Computed values

Compound & Space group & Case & Method & Remark & Result \\
\hline
amorphous In-Ga-Zn oxide (In:Ga:Zn = 3:1:1) & - & O atom (neighbours Zn at 1.89 Å (which has 4 O), In at 2.19 Å (6 O), In at 2.21 Å (5 O), In at 2.27 Å (5 O); 3.0 Å from the defect) at an O vacancy (charge 0; the missing O was bonded to 3 In and 1 Zn; nearest metals In at 2.0 Å, In at 2.1 Å, Zn at 2.5 Å, In at 2.7 Å and Zn at 2.9 Å), 1 eV broadening, energy scale calibrated to ZnO's measured peak & LAK with a full core hole on r2SCAN geometries & not checked against measurements; a learned potential made the glass; it may ionize in a larger cell & O K-edge XAS peak cross-section (1st of 2 peaks) 0.88 Mb; O K-edge XAS peak cross-section (peak 2 of 2) 0.79 Mb \\
atomic I adsorbed on Rh(111) precovered with 9.9 CO per nm² & - & 1.01 nm² cell & rev-vdW-DF2 & this method missed its lab check on clean surfaces & adsorption energy E_ads (negative = bound) -2.39 eV; adsorption energy difference from the bare surface (positive if weaker) 1.01 eV \\
Ga vacancy near the SiO2 interface on both polar faces of GaN & - & 5.9 Å into the GaN from interface 1, the Ga face, (0001), of GaN against SiO2, at a site bonded to 4 N & TASK & one site in one model; shallow levels aren't counted; the defect moves or rebonds away from this site & stable defect charge at EF − EV = 0, with EV that of GaN 3 e; stable charge state at the CBM of GaN -3 e \\
product complex of the gas-phase reaction Ti(N(CH3)2)4 + SiH3NHSiH3 → Ti(N(SiH3)2)(N(CH3)2)3 + HN(CH3)2 & - & singlet; second reactant: a molecular model of an imide bridge; surface modeled: silicon nitride & r2SCAN-D4//ωB97X-D3(BJ) & not checked against measurements & ΔH(298 K) relative to separated reactants -56.5 kJ/mol \\
α-Al2O3 & - & Ge on the Al site next to Ge on the Al site (Ge_Al–Ge_Al), charge +1, spin 1/2, about C3 symmetry, nucleus: O with 3 Al at 1.85 to 2.00 Å and 1 Ge at 1.89 Å, 1.89 Å from the atom with the most spin, mean of 3 alike & HSE06 & this charge is never the stable one & oxygen-17 hyperfine interaction tensor eigenvalue closest to zero -106 MHz; ¹⁷O A-tensor eigenvalue of intermediate magnitude -106 MHz; largest-magnitude principal value of the ¹⁷O hyperfine tensor -163 MHz; core-polarization contribution to the ¹⁷O isotropic hyperfine coupling constant 13.6 MHz \\
F on O's site in amorphous In-Zn oxide (In:Zn = 1:5) & - & at an O site originally bonded to Zn at 1.93 Å, Zn at 1.99 Å, Zn at 2.04 Å, Zn at 2.07 Å, Fermi level at the conduction band minimum, against ½F2 and ½O2 & HISS & a learned potential made the glass; not checked against measurements; one site in one model & charged-state formation energy (q = +1) -1.85 eV \\
outward diffusion of N at the Si/Ti-terminated C54-TiSi2(131) surface & - & axes a < b < c, the most weakly bound atom of an adsorbed layer of 5.4 N atoms/nm² (4 per cell), with the others left on the surface, from its most stable site 2.15 to 4.3 Å deep to that up to 2.15 Å deep & rev-vdW-DF2 + harmonic transition-state theory & not checked against measurements & decadic logarithm of the 200 °C rate coefficient in s⁻¹ -0.3; decadic logarithm of the 300 °C rate coefficient in s⁻¹ 2.1; decadic logarithm of the 400 °C rate coefficient in s⁻¹ 3.7 \\
a-SiCN:H with 21 at.% H (modeled as Si46N32C26H28) & - & reaction Si-H + HCl → Si-Cl + H2 of one molecule with one Si-H bond, at one 1.5 Å bond picked as typical, with the attacked Si bonded to H at 1.50, C at 1.78, C at 1.82 and C at 1.97 Å, and the leaving H to 1 Si & PBE0-D3(BJ) on r2SCAN+rVV10 geometries & not checked against measurements; the glass is a bond-switching model; this glass's gap and easiest reactions may be those of defects & energy of the unreacted molecule adjacent to the bond vs. the isolated molecule and guest-free glass -0.57 eV \\
OH-terminated m-HfO2(-111) (terminal OH: 2.3 nm⁻², bridging OH: 2.3 nm⁻²) & - & N atom (in C7H11NZr; bonded to 2 C and Zr, and to Hf of the surface) of the adsorbed product of the step O-H* + O-Zr(C5H5)(NMe2)2* → (O)2Zr(C5H5)(NMe2)* + HNMe2 (earlier: ZrCp(NMe2)3 binds at O-H and loses NMe2 as HNMe2), coverage 0.76 per nm² & r2SCAN on r2SCAN+rVV10 geometries & the product may have lower forms & N Bader charge (ground state) -1.28 e; Bader charge on core-ionised N, counting the hole's positive charge -1.21 e; Bader electron gain ΔN of the adsorbate in response to core ionization (overestimates the transferred charge) 0.25 \\
rhombohedral Ga2O3 & #167 & corundum-type structure, in shear on (0001) along [-1100], other stresses relaxed & RPBE & - & shear stress based on instantaneous area at a shear strain γ of 1.4% 0.86 GPa; shear stress based on instantaneous area at a shear strain γ of 3.5% 2.14 GPa; shear stress based on instantaneous area at a shear strain γ of 7% 4.21 GPa; shear stress based on instantaneous area at a shear strain γ of 10.5% 6.04 GPa; shear stress based on instantaneous area at a shear strain γ of 14% 7.50 GPa \\
wet-etch step in which aqueous HF2⁻ with NH4⁺ cleaves the Ge-Ge bond of GeH2(OH)-GeH3 (cluster model of Ge) & - & 3 further explicit waters, etchant at 1 mol/L, its parts already together, direct path with no adduct & PBE0-D3(BJ)/SMD//B3LYP-D4 & this method missed its lab check & free energy of the pre-reaction complex with respect to the isolated reactants at 25 °C 19.3 kJ/mol; Gibbs energy of TS1 with respect to the separated reactants at 25 °C, step with Ge-F bond formation, Ge-Ge bond scission and 2 H transfers 130.9 kJ/mol; ΔG of the intermediate vs. separated reactants (bond broken, new group bound to the center, 25 °C) 119.8 kJ/mol; relative Gibbs energy of TS2 (hydrogen transfer, 25 °C, separated reactants as zero) 119.2 kJ/mol; relative free energy of the product complex (PC) at 25 °C, with the sum of the isolated reactants set to zero 14.5 kJ/mol \\
a single Mg adatom at a close-packed step of Ir(100) & - & - & r2SCAN+rVV10 & this method missed its lab check on metal adatoms & E_ads(step foot) relative to the gas-phase atom (negative = exothermic) -4.208 eV \\